Simulation summary

Within MACE-MPA-0+D3(BJ) (machine-learned potential), ZnIn2GeO6 in R3 (uniaxially strained by -2.4% along [0001]) is found to have a strain energy of 3.469 meV atom⁻¹ and a σ (uniaxial, tension positive) of -4.047 GPa.

Te2PtS6 in C2/m (uniaxially strained by +1.5% along [010]) was studied in optPBE-vdW, where its strain energy equals 1.536 meV atom⁻¹ and its σ (uniaxial, tension positive) equals 1.365 GPa.

Within DFT (PBEsol), cubic Hf3N4 in I-43d (+3% biaxial strain in the (110) plane) is found to have a strain energy of 25.01 meV atom⁻¹ and an avg. in-plane stress (+ = tension) of 11.39 GPa.

Within DFT (PBEsol), corundum-type In2O3 in R-3c (+0.75% shear strain between [0001] and [1-100]) is found to have a strain energy of 0.138 meV atom⁻¹ and a shear stress of 0.457 GPa.

Within PET-OMat-S (machine-learned potential), Mg7Se5Te2 in R3m (+2% uniaxial strain along [11-20]) is found to have a strain energy of 1.444 meV atom⁻¹ and a σ (uniaxial, tension positive) of 0.795 GPa.

A15 Ti3Ir in Pm-3n (uniaxially strained by +2.25% along [110]) was studied in hybrid DFT (HSE06), where its strain energy equals -6.448 meV atom⁻¹ and its σ (uniaxial, tension positive) equals 1.315 GPa.

B1 rubidium fluoride (+2% uniaxial deformation along [110], cell otherwise fixed) was studied in PET-OMat-S+D3(BJ) (machine-learned potential), where its strain energy equals 1.238 meV atom⁻¹ and its σ (uniaxial, tension positive) equals 0.857 GPa.

B20 cobalt monogermanide in P213 (-0.75% equibiaxial strain in (111)) was studied in DFT (PBEsol), where its strain energy equals 1.591 meV atom⁻¹ and its avg. in-plane stress (+ = tension) equals -2.641 GPa.

SmScSi in I4/mmm (-1.2% equibiaxial strain in (100)) was studied in SevenNet-l3i5 (machine-learned potential), where its strain energy equals 2.097 meV atom⁻¹ and its avg. in-plane stress (+ = tension) equals -1.191 GPa.

Within DFT (r2SCAN), ferroelectric LiTaO3 in R3c (+1.12% shear strain between [0001] and [11-20]) is found to have a strain energy of 0.344 meV atom⁻¹ and a shear stress of 1.122 GPa.

Within SevenNet-l3i5 (machine-learned potential), ordered Hf0.75Zr0.25O2 in P-4m2 ((001)-plane biaxial strain: -3%, cell clamped out of plane) is found to have a strain energy of 36.99 meV atom⁻¹ and an avg. in-plane stress (+ = tension) of -17.83 GPa.

rocksalt stannous telluride in Fm-3m (+1.5% uniaxial deformation along [111], cell otherwise fixed) was studied in vdW-DF-cx, where its strain energy equals 1.246 meV atom⁻¹ and its σ (uniaxial, tension positive) equals 0.870 GPa.

La3Cu3Sb4 in I-43d (+0.75% equibiaxial strain in (110)) was studied in PET-OMat-S (machine-learned potential), where its strain energy equals 1.178 meV atom⁻¹ and its avg. in-plane stress (+ = tension) equals 1.025 GPa.

Within DFT (PBEsol), VCo3 in P63/mmc (-1.5% equibiaxial strain in (0001)) is found to have a strain energy of 9.563 meV atom⁻¹ and an avg. in-plane stress (+ = tension) of -10.20 GPa.

Within MACE-MPA-0 (machine-learned potential), MnRuRhGe in F-43m (-1% equibiaxial strain in (001)) is found to have a strain energy of 2.107 meV atom⁻¹ and an avg. in-plane stress (+ = tension) of -2.364 GPa.

Within DFT (r2SCAN), A15 Cr3Ge ((111)-plane biaxial strain: -4.5%, cell clamped out of plane) is found to have a strain energy of 101.8 meV atom⁻¹ and an avg. in-plane stress (+ = tension) of -34.44 GPa.

Within SOGGA, Cu2CdGeS2Te2 in Fmm2 (uniaxially strained by +1.5% along [001]) is found to have a strain energy of 0.601 meV atom⁻¹ and a σ (uniaxial, tension positive) of 0.592 GPa.

Within DFT (PBEsol), TaTi3C2Ge2 in Pmm2 (uniaxially strained by +1.6% along [001]) is found to have a strain energy of 2.581 meV atom⁻¹ and a σ (uniaxial, tension positive) of 3.770 GPa.

Within DFT (PBEsol), CoGaGe in P4/nmm (+1.2% equibiaxial strain in (001)) is found to have a strain energy of 2.800 meV atom⁻¹ and an avg. in-plane stress (+ = tension) of 2.824 GPa.

Ge6SnTe8 in R-3 (+0.75% [11-20]/[0001] shear strain) was studied in r²SCAN+rVV10, where its strain energy equals 0.041 meV atom⁻¹ and its shear stress equals 0.063 GPa.

Ba2CuInO3S in P4/nmm (+4.5% shear strain between [110] and [001]) was studied in DFT (r2SCAN) (remark: doubtful: the cells may differ in a second way, such as a distortion that only some of them made, so their differences needn't come from the stated change), where its strain energy equals 5.052 meV atom⁻¹.

vacancy-ordered double perovskite cesium hexaiodoplatinate(IV) (+0.75% equibiaxial strain in (111)) was studied in PET-MAD-S 1.6 (machine-learned potential), where its strain energy equals 0.290 meV atom⁻¹ and its avg. in-plane stress (+ = tension) equals 0.146 GPa.

Within PET-OMat-S (machine-learned potential), epsilon carbide (Fe3C) (-0.75% equibiaxial strain in (0001)) is found to have a strain energy of 1.039 meV atom⁻¹ and an avg. in-plane stress (+ = tension) of -2.212 GPa.

Within DFT (r2SCAN), HfAuZn4 in P6/mmm (-2.4% uniaxial deformation along [0001], cell otherwise fixed) (remark: doubtful) is found to have a strain energy of 6.898 meV atom⁻¹.